Computed values

The point defect Ni_{Al} in 2H-aluminum nitride (charge -2, 1 unpaired electron, no free-carrier scattering, 1e20 defects/cm³) was studied in r2SCAN + T-matrix and Boltzmann transport (remark: this method missed its lab check on dopants that give free carriers; the defect's scattering is probably a little low; leaves out scattering by the defect's spin or reorientation), where its mean phonon-defect scattering rate from the force-constant change alone (2 THz) equals 0.49 ns⁻¹, its mean phonon-defect scattering rate from the force-constant change alone (3 THz) equals 3.2 ns⁻¹, its mean phonon-defect scattering rate from the force-constant change alone (4 THz) equals 48 ns⁻¹, its mean phonon-defect scattering rate from the force-constant change alone (6 THz) equals 94 ns⁻¹, its mean phonon-defect scattering rate from the force-constant change alone (8 THz) equals 130 ns⁻¹ and its mean phonon-defect scattering rate from the force-constant change alone (12 THz) equals 130 ns⁻¹.

an additional antimony atom in the amorphous Al2O3 matrix (charge +1, Fermi level at mid-gap, mean over cells' lowest sites) was studied in HSE06 on r2SCAN geometries (remark: not checked against measurements; a learned potential made the glass), where its solution energy (against a free Sb atom) equals 0.06 eV.

niobium carbide (space group Fm-3m, #225) (in tension along [100], other stresses relaxed) was studied in r2SCAN (remark: past the first instability in r2SCAN), where its volume change (at 7.5% tensile strain) equals 5.2 %, its volume change (at 10% tensile strain) equals 7.0 %, its volume change (at 12.5% tensile strain) equals 8.8 %, its volume change (at 15% tensile strain) equals 10.6 %, its volume change (at 17.5% tensile strain) equals 12.4 % and its volume change (at 20% tensile strain) equals 14.3 %.

The point defect Mg_{Ga} in corundum-type gallium oxide (charge +1, no free-carrier scattering, averaged over directions) was studied in r2SCAN + T-matrix and Boltzmann transport (remark: this method missed its lab check on dopants that give free carriers; the defect's scattering is probably a little low), where its lattice thermal conductivity at 300 K (1e17 defects/cm³) equals 16.3 W/(m K), its lattice thermal conductivity at 300 K (1e18 defects/cm³) equals 16.3 W/(m K), its lattice thermal conductivity at 300 K (1e19 defects/cm³) equals 16.1 W/(m K), its lattice thermal conductivity at 300 K (1e20 defects/cm³) equals 14.1 W/(m K) and its lattice thermal conductivity at 300 K (1e21 defects/cm³) equals 8.13 W/(m K).

Within RPBE//rev-vdW-DF2, Al(C2H5)3 on the CH3-modified Al3Ta(110) slab (aluminum termination, initial CH3 surface density 7.2 per nm²) (1.4 nm² cell) (remark: the same calculation in rev-vdW-DF2 missed its lab check on clean surfaces; it may split as it lands; the layer has a lower arrangement that the search missed) is found to have an adsorption energy (negative if bound) of 0.42 eV.

a stack of two MoSSe monolayers with opposing dipoles (S-Mo-Se/Se-Mo-S) in the AbA BcB arrangement (at -4% biaxial strain, sites lettered from the bottom, anions in capitals) was studied in rev-vdW-DF2 (remark: not checked against measurements; sensitive to the choice of valence shells), where its interlayer spacing between the facing atomic planes equals 3.283 Å.

The reaction Cl* + H* → HCl(g) (recombinative desorption) at two bonded surface atoms (Ga-Cl and Sb-H) on otherwise clean GaSb(110) surface (1.58 nm² cell) was studied in transition-state theory on ωB97M-V//r2SCAN+rVV10 (remark: r2SCAN+rVV10 missed its lab check on barriers), where its log10 of the rate constant of crossing the barrier in s⁻¹ (400 °C) equals 1.7, its log10 of the rate constant of crossing the barrier in s⁻¹ (550 °C) equals 3.8 and its log10 of the rate constant of crossing the barrier in s⁻¹ (700 °C) equals 5.3.

the reaction AlCl3* → AlCl2* + Cl* on Al-terminated θ-CuAl2(001) precovered with 3.8 (Cp) per nm² (1.83 nm² cell) was studied in r2SCAN+rVV10//rev-vdW-DF2 (remark: the same calculation in rev-vdW-DF2 missed its lab check on clean surfaces' barriers; the surface itself rearranges; the layer rearranges into a higher form than its reference, and a lower one may exist; the search may have missed a lower arrangement of the layer; only an estimate, as no saddle converged; it binds differently on the clean surface; the clean surface's cell may differ in width), where its energy of the transition state less that on the clean surface, both relative to the gas equals 1.56 eV.

interstitial Si near the interface of HfO2/SiO2 on Si(001) (2.6 Å into the amorphous SiO2 from interface 1, the upper (001) face of Si against SiO2, bonded to 2 O at charge +2, bonded to 1 O + 2 Si at charge -2, Fermi level at the VBM of Si, against Si) was studied in r2SCAN (remark: one site in one model; its depth differs with its charge; not checked against measurements), where its formation energy (charge +2) equals 3.18 eV.

Within HSE06, the Ag_{Zn}-S_{O} associate in zincite (zinc oxide) (charge 0, spin 1/2, about C3v symmetry, nucleus: O with 3 Zn at 1.93 to 1.95 Å and 1 Ag at 2.19 Å, 2.19 Å from the atom with the most spin, mean of 3 alike) is found to have a net p spin on the atom (in its PAW sphere) of 0.064 electrons.

a wurtzite Al0.67Sc0.33N(0001) film sandwiched between Ti-terminated TiN(111) electrodes under short-circuit conditions (8 cation planes thick, ordered alloy with zigzag chains of the rarer cation, rock-salt TiN strained to fit the film, abrupt single-domain model, with Al in place of all the outermost cations at its top interface, polarized away from the top interface, at the interface that the polarization points away from) was studied in r2SCAN+rVV10 (remark: not checked against measurements; the electrode is strained by up to 5.6%), where its distance from the film's outermost cations to the electrode's first plane equals 2.41 Å, its buckling of the electrode's first plane equals 0.10 Å, its Bader charge of the nearer half of the electrode equals 5.51 e/nm², its mean Bader charge of the film's outermost N equals -2.30 e and its greatest height of the film's N beyond its outermost cations equals 0.74 Å.

Within r2SCAN ΔSCF, an O atom (of a hydroxyl; neighbours Ga at 1.87 Å (which has 4 O), In at 2.25 Å (6 O); H at 0.971 Å; 0.97 Å from the defect) at interstitial H (charge +1; as a hydroxyl; nearest metals Ga at 2.3 Å, In at 2.8 Å, Ga at 3.0 Å, Zn at 3.1 Å and Ga at 3.2 Å) in amorphous In-Ga-Zn oxide (In:Ga:Zn = 1:4:1) (remark: a learned potential made the glass; includes a lasting rearrangement of the glass; without the cell's charged background, about 0.2 eV higher per unit of positive charge) is found to have a core-level O 1s binding-energy shift (relative to its element's mean in the defect-free film) of 1.41 eV.

Within PBEsol on HSE06 geometries, the Al_{Sn}-Al_{Sn} associate in rutile tin dioxide (charge 0, spin 1, about C1 symmetry, nucleus: Sn with 6 O at 2.02 to 2.23 Å, 3.74 Å from the atom with the most spin) (remark: not a gapped ground state in this method) is found to have a net spin on the atom (in its Voronoi cell) of -0.006 electrons.

Cl on O's site (1.6 Å into the orthorhombic Hf0.5Zr0.5O2 from the electrode's outer plane that the polarization points towards; nearest its centre are Cl at 0.0 Å, Ti at 2.5 Å and Ti at 2.5 Å) in a stack of TiN(111)/Hf0.5Zr0.5O2/TiN(111) heterostructure with an orthorhombic Hf0.5Zr0.5O2 layer was studied in PBEsol on r2SCAN geometries (remark: atoms' shifts narrowly missed their lab check; one small model of the interface; includes a wider rearrangement of the stack; atoms move off their sites; the stack's own moments are left out), where its initial-state Ti 2p binding-energy shift caused by the defect (one atom 2.5 Å from the defect's centre, the lower in value of 2 sorts there) equals -0.22 eV, its initial-state Ti 2p binding-energy shift caused by the defect (one atom 2.5 Å from the defect's centre, the higher in value of 2 sorts there) equals 0.06 eV, its initial-state Zr 3d binding-energy shift caused by the defect (one atom 2.5 Å from the defect's centre, the lower in value of 2 sorts there) equals -0.06 eV, its initial-state Zr 3d binding-energy shift caused by the defect (one atom 2.5 Å from the defect's centre, the higher in value of 2 sorts there) equals 0.00 eV, its initial-state Ti 2p binding-energy shift caused by the defect (one atom 2.6 Å from the defect's centre) equals 0.09 eV and its initial-state O 1s binding-energy shift caused by the defect (one atom 2.9 Å from the defect's centre) equals 0.13 eV.

Within r2SCAN-D4/SMD//B3LYP-D4, the aqueous cleavage of the Si-N bond of SiF2-NH in the ring SiF2NH(SiH2NH)2 (a cluster model of silicon nitride) by water (helped by H3PO4) (3 further explicit waters, etchant at 1 mol/L, associative path) (remark: this method missed its lab check) is found to have a Gibbs energy of the fourth transition state relative to the separated reactants (2 H transfers, 25 °C) of 11.8 kJ/mol, a Gibbs energy of the fourth intermediate relative to the separated reactants (adduct, 25 °C) of -41.8 kJ/mol, a Gibbs energy of the fifth transition state relative to the separated reactants (Si-O breaks and 3 H transfers, 25 °C) of 30.7 kJ/mol, a Gibbs energy of the fifth intermediate relative to the separated reactants (adduct, 25 °C) of 10.1 kJ/mol, a Gibbs energy of the sixth transition state relative to the separated reactants (H transfer, 25 °C) of 10.4 kJ/mol and a Gibbs energy of the sixth intermediate relative to the separated reactants (adduct, 25 °C) of 1.7 kJ/mol.

A free-standing (010) nanofilm (thickness 0.64 nm) of AlCu3 (space group Pmmn, #59) (with the a axis shorter than b, 5 atomic layers, both faces Al/Cu-terminated) was studied in PBEsol on rescaled r2SCAN geometries, where its density of states at the Fermi level equals 0.485 states/(eV atom).

Within LAK ΔSCF on r2SCAN geometries, a Zn atom (with a share of the trapped electrons; neighbours O at 1.95, 1.98 and 2.08 Å; nearest metal Ga at 2.37 Å; 4.7 Å from the defect) at an O vacancy holding one H (charge -1; as H on metal; the missing O was bonded to 1 Ga and 2 Zn; nearest metals Zn at 1.5 Å, Zn at 2.1 Å, Ga at 2.7 Å, Ga at 2.9 Å and Ga at 3.4 Å) in amorphous Ga-Zn-O with Ga:Zn = 1:1 (remark: not checked against measurements; a learned potential made the glass; metals trap two of the electrons; without the cell's charged background, about 0.2 eV higher per unit of positive charge) is found to have a core-level Zn 2p binding-energy shift (relative to its element's mean in the defect-free film) of -0.66 eV.

Within PBEsol ΔSCF on r2SCAN+rVV10 geometries, a surface Hf atom (bonded to 4 O and 2 F, and to Cl of the adsorbate; 1.1 Å below the adsorbate-free surface's top heavy atom) beside intact adsorbed TiCl4 on fluorinated monoclinic HfO2(001), with 7.6 bridging F per nm² (coverage 0.95 per nm²) (remark: its lab check passed, but had no case like this; one of several forms of this termination; the surface is metastable, as it has a lower form; its calibration, in a metal, may not carry over; less sure for a transition metal in a compound) is found to have a core-level Hf 4f7/2 binding energy (from the vacuum level of the adsorbate-free surface, calibrated to one measured line) of 22.60 eV.

Within collision theory for hard spheres 5 Å across, the gas-phase abstraction Si(CH3)3(N(CH3)2) + Cl → Si(CH3)3(N(CH2)(CH3)) + HCl (remark: not checked against measurements; no saddle was found, and the real rate may be far lower) is found to have a log10 of an upper bound on the rate constant in cm³ molecule⁻¹ s⁻¹ (100 °C, high-pressure limit) of -9.4, a log10 of an upper bound on the rate constant in cm³ molecule⁻¹ s⁻¹ (200 °C, high-pressure limit) of -9.3, a log10 of an upper bound on the rate constant in cm³ molecule⁻¹ s⁻¹ (300 °C, high-pressure limit) of -9.3 and a log10 of an upper bound on the rate constant in cm³ molecule⁻¹ s⁻¹ (400 °C, high-pressure limit) of -9.2.

interstitial-type O defect near the boundary of non-crystalline Al2O3 on non-crystalline InGa3Zn2O8 (2.2 Å into the amorphous InGa3Zn2O8 from interface 1, bonded to 1 Al + 1 In + 1 Zn at charge +2, bonded to 2 Al + 1 Ga + 1 Zn at charge -2) was studied in r2SCAN (remark: one site in one model; shallow levels aren't counted; includes a wider rearrangement of the stack; the defect moves or rebonds away from this site; its depth differs with its charge), where its stable charge with the Fermi level at the VBM of amorphous InGa3Zn2O8 equals 1 e and its stable charge with the Fermi level at the CBM of amorphous InGa3Zn2O8 equals -2 e.

An O atom (neighbours Ga at 1.86 Å (which has 4 O), Ga at 1.95 Å (4 O), In at 2.06 Å (6 O); 2.61 Å from the defect) at an O vacancy holding two H (charge 0; as two H on metals; the missing O was bonded to 2 In and 1 Ga; nearest metals Ga at 1.7 Å, In at 2.2 Å, In at 2.2 Å, In at 3.6 Å and Ga at 3.7 Å) in amorphous In-Ga-O with In:Ga = 1:1 was studied in r2SCAN (remark: such values missed their lab check; a learned potential made the glass), where its quadrupole coupling C_Q of ¹⁷O equals 5.96 MHz and its field-gradient asymmetry η equals 0.15.

Within PBE0-D3(BJ)//ωB97X-D3(BJ), the reactant complex of the gas-phase abstraction Ru(EtCp)2 + F → Ru(cyclo[C(CH2CH2)CHCHCHCH])(EtCp) + HF (doublet) (remark: not checked against measurements) is found to have an enthalpy at 298 K relative to the separated reactants of -160.7 kJ/mol.

A Xe atom (no bond to the surface) of reacted XeF2 (split into Xe (with no bond to the surface) and 2 × F (on Si)) on uncovered (100) face of Si0.5Ge0.5, reconstructed into asymmetric dimers with primitive (2×2) periodicity (coverage 0.82 per nm²) was studied in r2SCAN on r2SCAN+rVV10 geometries (remark: one random arrangement of the alloy; other products may be lower), where its Bader charge of Xe (ground state) equals 0.01 e, its Bader charge of Xe (with the core hole, counting its charge) equals 0.92 e and its adsorbate's gain of Bader electrons with the core hole (which overstates the charge transfer) equals 0.09.

Within r2SCAN, a hydroxyl's H at interstitial H (charge +1) in amorphous In-Zn oxide (In:Zn = 5:1) (remark: such values missed their lab check, which had only other elements; a learned potential made the glass; some sites include a lasting rearrangement of the glass) is found to have a size of the quadrupole coupling C_Q of ²H (mean over 28 sites) of 0.229 MHz, a size of the quadrupole coupling C_Q of ²H (lowest of 28 sites) of 0.139 MHz, a size of the quadrupole coupling C_Q of ²H (highest of 28 sites) of 0.308 MHz, a scatter (1σ) of the size of the quadrupole coupling C_Q of ²H (over 28 sites) of 0.047 MHz, a size of the quadrupole coupling C_Q of ²H (mean over the 6 sites where its O is bonded to 2 In and 1 Zn) of 0.239 MHz and a size of the quadrupole coupling C_Q of ²H (mean over the 17 sites where its O is bonded to 3 In) of 0.223 MHz.